With ωB97M-V//ωB97X-D3(BJ), we obtain for the gas-phase dissociative ionization e⁻ + InCl(NEtMe) → In(NEtMe) + Cl⁺ + 2 e⁻ (remark: not checked against measurements) an Eth (thermochemical, 0 K) of 15.45 eV. Calculations on the gas-phase dissociative ionization e⁻ + Si(OMe)2(OtBu) → Si(OMe)2 + OtBu⁺ (rearranged) + 2 e⁻ with r2SCAN-D4//ωB97X-D3(BJ) (remark: not checked against measurements) yield an Eth (thermochemical, 0 K) of 8.91 eV.